DFT results

At the DFT (r2SCAN) level, a Pb substitutional on Si (Pb_Si) in YRe4Si2 [P4_2/mnm, No. 136] (on 1 of 8 sublattice sites) shows a density of states within about 0.4 eV of the Fermi energy of 0.439 states/eV per atom.
According to SevenNet-l3i5+D3(BJ) (machine-learned potential), a S substitutional on O (S_O) in NaBa2O6I [I4/mmm, No. 139] (on 1 of 18 sublattice sites) has a substitution energy of 2.7 eV.
According to TASK, the (11-20) surface of Ag3Al4 [R-3m, No. 166] (7.4 Å thick) (remark: doubtful) has a density of states within about 0.2 eV of the Fermi energy of 0.350 states/eV per atom.
According to DFT-PBEsol, YHo2Cs3Se6 [C2/m, No. 12] (remark: not the ground state) has a volume per atom of 31 Å³/atom.
At the r²SCAN+D3(BJ)-ATM+SOC level, a sheet of Hf2NbSnS8 [P2/m] (1 layer) shows a work function of 5.6 eV.
According to DFT (r2SCAN), a Co substitutional on Cu (Co_Cu) in orthorhombic Cu2GeSe3 (x_Co = 10%) has a density of states within about 0.4 eV of the Fermi energy of 0.177 states/eV per atom, a spin polarization near the Fermi level of -8.22 %, a net spin magnetisation per cell of 2.335 Bohr magnetons and a largest single-site spin moment (m_max) of 2.156 Bohr magnetons.
According to PBEsol+D3(BJ), Sr2BiSbO6 [R3, No. 146] (remark: doubtful) has a hole eff. mass (directional harmonic avg.) of 3.016 m_0.
According to hybrid DFT (HSE06), a neutral Sr-site vacancy (V_Sr) (6-fold site) in Sr4HfO6 [R-3c, No. 167] (44-atom supercell, referenced to the pure elements) (remark: doubtful: it includes the strain energy of another functional's geometry) has a formation energy E_f of 7.7 eV.
According to DFT-PBEsol, a neutral Zn-site vacancy (V_Zn) in Y2CuZnAs2O2 [P-4m2, No. 115] (32 atoms/cell) has a density of states within about 0.4 eV of the Fermi energy of 0.292 states/eV per atom.
According to Stillinger-Weber (force field), Cd2STe [I-42d] has a compression modulus of 49 GPa.
According to EAM (force field), the (10-10) surface of PdNi2 [P-3m1, No. 164] (4.5 Å thick) has a surface energy σ of 1.8 J m-2.
At the DFT (r2SCAN) level, the (110) surface of IrNi4Zn5 [P4/mmm] (4.1 Å film) shows a work function of 4.6 eV.
According to HISS, the (010) surface of Cs2BaSn2S4 [C2/m, No. 12] (4.1 Å thick) has an IP of 4.5 eV.
According to MACE-MPA-0 (machine-learned potential), Cu substituting for Ag in Ru6IrAg [P4/mmm] (1 in 4) has a substitution energy of -0.9 eV.
At the DFT (LDA) level, an As substitutional on Po (As_Po) in Ba2CdPoO6 [Fm-3m, No. 225] (on 1 of 4 sublattice sites) (remark: doubtful: it includes the strain energy of another functional's geometry) shows a substitution energy of -1.4 eV.
According to PBEsol+SOC, Nb substituting for Ge in ilmenite-type ZnGeO3 [R-3] (25% Nb) has a net spin magnetisation per cell of 0.914 Bohr magnetons, a largest single-site spin moment (m_max) of 0.592 Bohr magnetons and a largest single-atom μ_orb (magnitude) of 0.039 Bohr magnetons.